Crystal & Symmetry & Case & Method & Remark & Result \\
\hline
reaction CO* → C* + O* on Al/Co-terminated CoAl(110) precovered with 6.6 AlCl per nm² & - & 0.91 nm² cell & harmonic transition-state theory on RPBE//rev-vdW-DF2 & - & log10 k_fwd (s⁻¹) at 200 °C -14.6; log10 k_fwd (s⁻¹) at 300 °C -10.0; log10 k_fwd (s⁻¹) at 400 °C -6.7; log10(k_rev/s⁻¹) at 300 °C, per site at unit coverages 0.0 \\
ZrN & Fm-3m & Bi diffusing by the vacancy mechanism, on Zr's site, paired with a vacancy of Zr & r²SCAN & not checked against measurements & vacancy–solute binding energy, positive for attraction 0.30 eV \\
amorphous Si3N4 bearing fluorine and NH in a rearranged geometry & - & one impact of a neutral 5 eV O atom, incident along the normal, aimed at a point 0.1 Å from the highest Si atom, on a line that passes 0.69 Å from F 0.6 Å above the top and 0.10 Å from Si 0.8 Å below the top, slab at 0 K & r²SCAN & not checked against measurements; one trajectory, not a mean; a learned potential made the glass & irreversible energy change: relaxed slab with the O and all ejecta at rest, over the untouched slab and the free projectile -2.79 eV \\
short-circuited Mo(110)/Hf0.5Zr0.5O2(001)/Mo(110) capacitor with a polar Pca2_1 film & - & 8 cation planes thick, ordered alloy, bcc Mo strained to fit the film, abrupt single-domain model, polarization counted from cubic fluorite, with Nb in place of all the outermost cations and 1/2 O added for each outermost cation at its top interface, at the bottom electrode & TASK on r2SCAN+rVV10 geometries & the same calculation in r2SCAN+rVV10 missed its lab check; includes any change in the interface's bonding & change in electron barrier height on polarisation reversal (pointing away from the electrode minus towards it) 0.11 eV \\
O vacancy near the a-Al2O3/SnO(001) interface & - & 1.5 Å into the amorphous Al2O3 from interface 2, at a site bonded to 3 Al & HSE06+D3(BJ) & one site in one model; one charge is only metastable; a lower structure may be missing; this method missed its lab check & (+2/+1) charge transition level above the VBM of SnO -0.30 eV; distance below the SnO CBM of the Fermi level at which charge states +2 and +1 have equal formation energy 0.55 eV; defect level (+2/+1) above EV of a-Al2O3 3.06 eV; E_CBM(a-Al2O3) − ε(+2/+1) 2.37 eV; (+2/0) charge transition level above the VBM of SnO -0.37 eV; distance below the SnO CBM of the Fermi level at which charge states +2 and 0 have equal formation energy 0.61 eV \\
indium gallium oxide (amorphous, 2 In per 1 Ga) & - & O atom (of a hydroxyl; neighbours In at 2.15 Å (which has 5 O), In at 2.20 Å (6 O), In at 2.25 Å (6 O); H at 0.986 Å; 0.99 Å from the defect) at interstitial H (charge +1; as a hydroxyl; nearest metals In at 2.5 Å, In at 2.7 Å, Ga at 2.7 Å, In at 2.7 Å and In at 2.9 Å) & LAK with a full core hole on r2SCAN geometries & such values missed their lab check; a learned potential made the glass & O K-edge XANES onset shift (same atom, with defect minus without) 2.54 eV; change in oxygen K-edge X-ray absorption centroid energy from that of the same atom without the defect 1.16 eV \\
diamond cubic Si & - & Pt substitutional adjacent to interstitial H, in its lowest form at each charge & r²SCAN & - & lowest eigenvalue of the elastic dipole tensor in charge state +1, with the Fermi level at the VBM (positive for lattice expansion) -3.4 eV; intermediate principal value of the elastic dipole tensor (positive = expansive) for charge state +1, Fermi level at the VBM -3.3 eV; largest principal value of the elastic dipole tensor in charge state +1 with the Fermi level at the VBM (positive for lattice expansion) 9.2 eV \\
monoclinic HfO2 & P21/c & La dopant on a Hf site adjacent to a W dopant on a Hf site, charge +2, spin 1/2, about C1 symmetry, nucleus: W with 7 O at 1.83 to 2.23 Å, part of the defect, 4.6 Å from the atom with the most spin & HSE & transition-metal guests' couplings missed their lab check; the PAW potential made test molecules' isotropic parts too large; the isotropic part lacks core polarization; in a test radical the isotropic part was over 25% off the all-electron value & ¹⁸³W A-tensor principal component with the smallest absolute value -0.07 MHz; ¹⁸³W hyperfine tensor principal value of intermediate magnitude -0.16 MHz; A(¹⁸³W) principal value (largest in magnitude) -0.20 MHz \\